First-principles data

HSE06 run on bixbyite In₂O₃ (space group Ia3̄), Mo_In–Si_In complex, charge +2, spin 1, on the In site with 6 O at a mean 2.19 Å and the In site with 6 O at a mean 2.19 Å, about C1 symmetry, nucleus: In with 6 O at 2.16 to 2.33 Å, 3.41 Å from the atom with the most spin finished: quadrupole coupling eQVzz/h of ¹¹⁵In = 180 MHz, field-gradient asymmetry η = 0.42, net spin on the atom (in its Voronoi cell) = 0.007 electrons, net s spin on the atom (in its PAW sphere) = 0.006 electrons, net p spin on the atom (in its PAW sphere) = 0.002 electrons, net d spin on the atom (in its PAW sphere) = 0.001 electrons